* fluorite-type CoSi2, spin-orbit: if heavy: r2SCAN minimum over directions of the phonon-limited resistivity ρ at 300 K (r2SCAN, with SOC correction if any) 9.02 μΩ·cm, ratio of worst-direction to best-direction resistivity in r2SCAN, after any SOC correction 1.00, electrical resistivity due to phonon scattering at 77 K in the Ziman approximation, using r2SCAN with any correction for spin-orbit interaction 0.74 μΩ·cm, d ln ρe-ph/dT at T = 300 K (r2SCAN, SOC-corrected where applicable) 0.419 % per K, electron transport relaxation time τtr at 300 K (Drude model, r2SCAN, incl. any SOC correction) 12.6 fs, plasma frequency (r2SCAN, with any SOC correction) 6.55 eV
* MgTi2N3 [Immm], spin-orbit: if heavy: r2SCAN minimum over directions of the phonon-limited resistivity ρ at 300 K (r2SCAN, with SOC correction if any) 22.86 μΩ·cm, ratio of worst-direction to best-direction resistivity in r2SCAN, after any SOC correction 1.57, electrical resistivity due to phonon scattering at 77 K in the Ziman approximation, using r2SCAN with any correction for spin-orbit interaction 1.41 μΩ·cm, relative temperature coefficient of the electron-phonon resistivity, d(ln ρ)/dT, at 300 K 0.473 % per K, electron transport relaxation time τtr at 300 K (Drude model, r2SCAN, incl. any SOC correction) 8.9 fs, plasma frequency (r2SCAN, with any SOC correction) 4.57 eV
* Ga3Al4 [R-3m], spin-orbit: if heavy: r2SCAN minimum over directions of the phonon-limited resistivity ρ at 300 K (r2SCAN, with SOC correction if any) 6.80 μΩ·cm, ratio of worst-direction to best-direction resistivity in r2SCAN, after any SOC correction 1.08, electrical resistivity due to phonon scattering at 77 K in the Ziman approximation, using r2SCAN with any correction for spin-orbit interaction 1.11 μΩ·cm, d ln ρe-ph/dT at T = 300 K (r2SCAN, SOC-corrected where applicable) 0.366 % per K, electron transport relaxation time τtr at 300 K (Drude model, r2SCAN, incl. any SOC correction) 7.3 fs, plasma frequency (r2SCAN, with any SOC correction) 9.79 eV
* MgZr3P4 [Pm-3m], spin-orbit: if heavy: r2SCAN minimum over directions of the phonon-limited resistivity ρ at 300 K (r2SCAN, with SOC correction if any) 29.91 μΩ·cm, ratio of worst-direction to best-direction resistivity in r2SCAN, after any SOC correction 1.00, phonon-limited electrical resistivity at 77 K from the Ziman formula 4.66 μΩ·cm, d ln ρe-ph/dT at T = 300 K (r2SCAN, SOC-corrected where applicable) 0.365 % per K, electron transport relaxation time τtr at 300 K (Drude model, r2SCAN, incl. any SOC correction) 6.7 fs, plasma frequency (r2SCAN, with any SOC correction) 4.92 eV
* Y2NiS [Cmcm]: r2SCAN minimum over directions of the phonon-limited resistivity ρ at 300 K (r2SCAN, with SOC correction if any) 38.09 μΩ·cm
* NiCuBe2 [Fm-3m], spin-orbit: if heavy: r2SCAN minimum over directions of the phonon-limited resistivity ρ at 300 K (r2SCAN, with SOC correction if any) 5.33 μΩ·cm, ratio of worst-direction to best-direction resistivity in r2SCAN, after any SOC correction 1.00, electrical resistivity due to phonon scattering at 77 K in the Ziman approximation, using r2SCAN with any correction for spin-orbit interaction 0.60 μΩ·cm, d ln ρe-ph/dT at T = 300 K (r2SCAN, SOC-corrected where applicable) 0.412 % per K, electron transport relaxation time τtr at 300 K (Drude model, r2SCAN, incl. any SOC correction) 12.5 fs, plasma frequency (r2SCAN, with any SOC correction) 8.56 eV
* Mg3AlO2 [P63/mmc], spin-orbit: if heavy: r2SCAN minimum over directions of the phonon-limited resistivity ρ at 300 K (r2SCAN, with SOC correction if any) 5.91 μΩ·cm, ratio of worst-direction to best-direction resistivity in r2SCAN, after any SOC correction 70.71, electrical resistivity due to phonon scattering at 77 K in the Ziman approximation, using r2SCAN with any correction for spin-orbit interaction 0.86 μΩ·cm, d ln ρe-ph/dT at T = 300 K (r2SCAN, SOC-corrected where applicable) 0.399 % per K, electron transport relaxation time τtr at 300 K (Drude model, r2SCAN, incl. any SOC correction) 16.1 fs, plasma frequency (r2SCAN, with any SOC correction) 5.87 eV
* Sc5Ti3N8 [R-3m]: r2SCAN minimum over directions of the phonon-limited resistivity ρ at 300 K (r2SCAN, with SOC correction if any) 15.57 μΩ·cm
* Ti5CS4 [R-3m], spin-orbit: if heavy: r2SCAN minimum over directions of the phonon-limited resistivity ρ at 300 K (r2SCAN, with SOC correction if any) 33.84 μΩ·cm, ratio of worst-direction to best-direction resistivity in r2SCAN, after any SOC correction 3.36, phonon-limited electrical resistivity at 77 K from the Ziman formula 3.89 μΩ·cm, d ln ρe-ph/dT at T = 300 K (r2SCAN, SOC-corrected where applicable) 0.415 % per K, electron transport relaxation time τtr at 300 K (Drude model, r2SCAN, incl. any SOC correction) 20.6 fs, plasma frequency (r2SCAN, with any SOC correction) 2.32 eV
* Ti4ON4 [I4/m], spin-orbit: if heavy: r2SCAN minimum over directions of the phonon-limited resistivity ρ at 300 K (r2SCAN, with SOC correction if any) 16.05 μΩ·cm, ratio of worst-direction to best-direction resistivity in r2SCAN, after any SOC correction 3.15, electrical resistivity due to phonon scattering at 77 K in the Ziman approximation, using r2SCAN with any correction for spin-orbit interaction 1.76 μΩ·cm, relative temperature coefficient of the electron-phonon resistivity, d(ln ρ)/dT, at 300 K 0.473 % per K, electron transport relaxation time τtr at 300 K (Drude model, r2SCAN, incl. any SOC correction) 8.5 fs, plasma frequency (r2SCAN, with any SOC correction) 4.42 eV
* WC-type CrC: r2SCAN minimum over directions of the phonon-limited resistivity ρ at 300 K (r2SCAN, with SOC correction if any) 10.67 μΩ·cm
* Pd3Zn [P4/mmm], spin-orbit: if heavy: r2SCAN minimum over directions of the phonon-limited resistivity ρ at 300 K (r2SCAN, with SOC correction if any) 3.97 μΩ·cm, ratio of worst-direction to best-direction resistivity in r2SCAN, after any SOC correction 1.43, electrical resistivity due to phonon scattering at 77 K in the Ziman approximation, using r2SCAN with any correction for spin-orbit interaction 0.79 μΩ·cm, d ln ρe-ph/dT at T = 300 K (r2SCAN, SOC-corrected where applicable) 0.353 % per K, electron transport relaxation time τtr at 300 K (Drude model, r2SCAN, incl. any SOC correction) 31.4 fs, plasma frequency (r2SCAN, with any SOC correction) 5.94 eV
* Zr2ZnIn3 [Cmmm]: r2SCAN minimum over directions of the phonon-limited resistivity ρ at 300 K (r2SCAN, with SOC correction if any) 14.50 μΩ·cm
* MgCu2-type BaPd2, spin-orbit: if heavy: r2SCAN minimum over directions of the phonon-limited resistivity ρ at 300 K (r2SCAN, with SOC correction if any) 37.28 μΩ·cm, ratio of worst-direction to best-direction resistivity in r2SCAN, after any SOC correction 1.00, electrical resistivity due to phonon scattering at 77 K in the Ziman approximation, using r2SCAN with any correction for spin-orbit interaction 8.19 μΩ·cm, d ln ρe-ph/dT at T = 300 K (r2SCAN, SOC-corrected where applicable) 0.341 % per K, electron transport relaxation time τtr at 300 K (Drude model, r2SCAN, incl. any SOC correction) 33.3 fs, r2SCAN plasma frequency 1.98 eV
* V2MoC3 [P6_3/mmc], spin-orbit: if heavy: r2SCAN minimum over directions of the phonon-limited resistivity ρ at 300 K (r2SCAN, with SOC correction if any) 21.63 μΩ·cm, ratio of worst-direction to best-direction resistivity in r2SCAN, after any SOC correction 1.05, electrical resistivity due to phonon scattering at 77 K in the Ziman approximation, using r2SCAN with any correction for spin-orbit interaction 0.92 μΩ·cm, relative temperature coefficient of the electron-phonon resistivity, d(ln ρ)/dT, at 300 K 0.497 % per K, electron transport relaxation time τtr at 300 K (Drude model, r2SCAN, incl. any SOC correction) 18.7 fs, plasma frequency (r2SCAN, with any SOC correction) 3.45 eV
* LiTi4N4 [I4/m], spin-orbit: if heavy: r2SCAN minimum over directions of the phonon-limited resistivity ρ at 300 K (r2SCAN, with SOC correction if any) 13.22 μΩ·cm, ratio of worst-direction to best-direction resistivity in r2SCAN, after any SOC correction 2.31, phonon-limited electrical resistivity at 77 K from the Ziman formula 0.86 μΩ·cm, d ln ρe-ph/dT at T = 300 K (r2SCAN, SOC-corrected where applicable) 0.498 % per K, electron transport relaxation time τtr at 300 K (Drude model, r2SCAN, incl. any SOC correction) 11.5 fs, plasma frequency (r2SCAN, with any SOC correction) 4.48 eV
* Ni3ZnAl2 [P-3m1], spin-orbit: if heavy: r2SCAN minimum over directions of the phonon-limited resistivity ρ at 300 K (r2SCAN, with SOC correction if any) 6.21 μΩ·cm, ratio of worst-direction to best-direction resistivity in r2SCAN, after any SOC correction 1.04, phonon-limited electrical resistivity at 77 K from the Ziman formula 0.97 μΩ·cm, d ln ρe-ph/dT at T = 300 K (r2SCAN, SOC-corrected where applicable) 0.366 % per K, electron transport relaxation time τtr at 300 K (Drude model, r2SCAN, incl. any SOC correction) 15.3 fs, plasma frequency (r2SCAN, with any SOC correction) 7.12 eV
* NiCuP4 [P2/m], spin-orbit: if heavy: r2SCAN minimum over directions of the phonon-limited resistivity ρ at 300 K (r2SCAN, with SOC correction if any) 10.74 μΩ·cm, ratio of worst-direction to best-direction resistivity in r2SCAN, after any SOC correction 1.41, phonon-limited electrical resistivity at 77 K from the Ziman formula 1.26 μΩ·cm, d ln ρe-ph/dT at T = 300 K (r2SCAN, SOC-corrected where applicable) 0.405 % per K, electron transport relaxation time τtr at 300 K (Drude model, r2SCAN, incl. any SOC correction) 18.7 fs, plasma frequency (r2SCAN, with any SOC correction) 4.61 eV
* LaZn2Ga2 [I4/mmm], spin-orbit: if heavy: r2SCAN minimum over directions of the phonon-limited resistivity ρ at 300 K (r2SCAN, with SOC correction if any) 13.08 μΩ·cm, ratio of worst-direction to best-direction resistivity in r2SCAN, after any SOC correction 1.17, electrical resistivity due to phonon scattering at 77 K in the Ziman approximation, using r2SCAN with any correction for spin-orbit interaction 2.51 μΩ·cm, d ln ρe-ph/dT at T = 300 K (r2SCAN, SOC-corrected where applicable) 0.353 % per K, electron transport relaxation time τtr at 300 K (Drude model, r2SCAN, incl. any SOC correction) 13.4 fs, plasma frequency (r2SCAN, with any SOC correction) 5.16 eV
* Sc7B8O3 [R-3m], spin-orbit: if heavy: r2SCAN minimum over directions of the phonon-limited resistivity ρ at 300 K (r2SCAN, with SOC correction if any) 25.67 μΩ·cm, ratio of worst-direction to best-direction resistivity in r2SCAN, after any SOC correction 1.28, electrical resistivity due to phonon scattering at 77 K in the Ziman approximation, using r2SCAN with any correction for spin-orbit interaction 0.82 μΩ·cm, relative temperature coefficient of the electron-phonon resistivity, d(ln ρ)/dT, at 300 K 0.508 % per K, electron transport relaxation time τtr at 300 K (Drude model, r2SCAN, incl. any SOC correction) 16.3 fs, plasma frequency (r2SCAN, with any SOC correction) 3.29 eV
* Zr2B2C [R-3m], spin-orbit: if heavy: r2SCAN minimum over directions of the phonon-limited resistivity ρ at 300 K (r2SCAN, with SOC correction if any) 7.33 μΩ·cm, ratio of worst-direction to best-direction resistivity in r2SCAN, after any SOC correction 1.09, electrical resistivity due to phonon scattering at 77 K in the Ziman approximation, using r2SCAN with any correction for spin-orbit interaction 0.36 μΩ·cm, relative temperature coefficient of the electron-phonon resistivity, d(ln ρ)/dT, at 300 K 0.528 % per K, electron transport relaxation time τtr at 300 K (Drude model, r2SCAN, incl. any SOC correction) 37.6 fs, plasma frequency (r2SCAN, with any SOC correction) 4.10 eV
* Tm6C2O2N [P-3m1], spin-orbit: if heavy: r2SCAN minimum over directions of the phonon-limited resistivity ρ at 300 K (r2SCAN, with SOC correction if any) 22.12 μΩ·cm, ratio of worst-direction to best-direction resistivity in r2SCAN, after any SOC correction 5.96, electrical resistivity due to phonon scattering at 77 K in the Ziman approximation, using r2SCAN with any correction for spin-orbit interaction 3.30 μΩ·cm, d ln ρe-ph/dT at T = 300 K (r2SCAN, SOC-corrected where applicable) 0.424 % per K, electron transport relaxation time τtr at 300 K (Drude model, r2SCAN, incl. any SOC correction) 15.4 fs, r2SCAN plasma frequency 3.23 eV
* Sc3ZrN4 [Pm-3m], spin-orbit: if heavy: r2SCAN minimum over directions of the phonon-limited resistivity ρ at 300 K (r2SCAN, with SOC correction if any) 11.78 μΩ·cm, ratio of worst-direction to best-direction resistivity in r2SCAN, after any SOC correction 1.00, phonon-limited electrical resistivity at 77 K from the Ziman formula 0.46 μΩ·cm, d ln ρe-ph/dT at T = 300 K (r2SCAN, SOC-corrected where applicable) 0.521 % per K, electron transport relaxation time τtr at 300 K (Drude model, r2SCAN, incl. any SOC correction) 16.9 fs, plasma frequency (r2SCAN, with any SOC correction) 4.96 eV
* Cu3Al [C2/m]: r2SCAN minimum over directions of the phonon-limited resistivity ρ at 300 K (r2SCAN, with SOC correction if any) 4.18 μΩ·cm